Within PBEsol on HSE06 geometries, Os on the Mg site in magnesium oxide (MgO) (charge +2, spin 1, about D4h symmetry, nucleus: Os with 6 O at 1.98 to 2.05 Å, part of the defect and with the most spin) (remark: transition-metal guests' couplings missed their lab check; much of the isotropic part may be the PAW potential's error; the PAW potential made test molecules' isotropic parts too large; the orbital term is left out, and may be large; the isotropic part lacks core polarization) is found to have a ¹⁸⁹Os isotropic hyperfine coupling constant of -214 MHz. Os on the Ga site in gallium arsenide (GaAs) (charge 0, spin 1/2, about C3v symmetry, nucleus: Os with 4 As at 2.38 to 2.40 Å, part of the defect and with the most spin) was studied in DD-PBE0 on HSE06 geometries (remark: transition-metal guests' couplings missed their lab check; sensitive to the k-mesh; much of the isotropic part may be the PAW potential's error; the PAW potential made test molecules' isotropic parts too large; the orbital term is left out, and may be large; the isotropic part lacks core polarization), where its ¹⁸⁹Os isotropic hyperfine coupling constant equals -66.4 MHz.